crystal; symmetry; case; theory; remark; highest Γ-point phonon frequency [cm^-1]
AlB2-type ScB2; P6/mmm; -; PET-OMAD-S (machine-learned potential); without LO-TO splitting; 766
BrClH2Na4O2; Pm, #6; -1% uniaxial strain parallel to [010]; PET-OMat-S (machine-learned potential); without LO-TO splitting; 3682
ordered Ga0.5In0.5Bi; R3m, #160; -; hybrid DFT (HSE06); without LO-TO splitting; 177
AlCaPdSi2; I-4m2, #119; -; hybrid DFT (HSE06); without LO-TO splitting; 449
AuBiIn; F-43m, #216; -; DFT (r2SCAN); without LO-TO splitting; 93
In2O8SnTe; Cmmm, #65; at a pressure of 2 GPa; DFT (r2SCAN); without LO-TO splitting; 772
Ge2O8TiZr; Immm, #71; at a pressure of 2.5 GPa; hybrid DFT (HSE06); without LO-TO splitting; 856
MgPtPd2; P4/mmm; -; SOGGA11; without LO-TO splitting; 259
AuLaSn; P63mc, #186; +2% biaxial strain parallel to (0001), zero out-of-plane strain; PET-OMat-S (machine-learned potential); without LO-TO splitting; 136
HfMo2Si2Zr; I4mm, #107; -; PET-MAD-S 1.6 (machine-learned potential); without LO-TO splitting; 362
K2MgNa2P4Zn3; Fmm2, #42; +3% [100] uniaxial strain, lateral dimensions fixed; hybrid DFT (HSE06); without LO-TO splitting; 337
AlCaMgZn2; I-4m2, #119; -; DFT (LDA); without LO-TO splitting; 304
AgCd2GaS4; Pmn21; -; DFT-PBEsol; without LO-TO splitting; 346
AgCsTe; P63/mmc, #194; -; DFT-PBEsol; without LO-TO splitting; 139
Cs2Sn2Cl5I; Amm2; -1% biaxial strain in the (001) plane; DFT-PBEsol; without LO-TO splitting; 230
Si3C; Imm2; -4.5% biaxial strain in the (001) plane, other dimensions held; Tersoff (force field); without LO-TO splitting; 1508